DFT results

## tetragonal N2H8VO8P2 in No. 100
r²SCAN+U+rVV10 results
number of 3p electrons per phosphorus atom in filled states: 1.1
centre of gravity of the occupied P 3p states with respect to the top of the valence band: -6.71 eV
number of 2p electrons per oxygen atom in filled states: 5.0
centre of gravity of the occupied O 2p states with respect to the top of the valence band: -4.24 eV

## rhombohedral CeSrAsP in No. 160
r²SCAN+rVV10 results
number of 5d electrons per cerium atom in filled states: 2.3
number of 4f electrons per cerium atom in filled states: 1.0
centre of gravity of the occupied Ce 4f states with respect to the top of the valence band: -0.48 eV
number of 4s electrons per arsenic atom in filled states: 1.6
centre of gravity of the occupied As 4s states with respect to the top of the valence band: -9.21 eV
number of 4p electrons per arsenic atom in filled states: 4.1

## AuSbTeO6 in P-31c
DFT-r2SCAN results
number of 5s electrons per tellurium atom in filled states: 0.8
occupied Te 5s band center relative to the Fermi level: -11.65 eV
number of 5p electrons per tellurium atom in filled states: 1.3
occupied Te 5p band center relative to the Fermi level: -7.28 eV
number of 2p electrons per oxygen atom in filled states: 4.9
occupied O 2p band center relative to the Fermi level: -4.54 eV

## Pt2GaBi in P21/m
DFT-r2SCAN results
number of 6s electrons per bismuth atom in filled states: 1.8
occupied Bi 6s band center relative to the Fermi level: -11.07 eV
number of 6p electrons per bismuth atom in filled states: 3.0
occupied Bi 6p band center relative to the Fermi level: -3.78 eV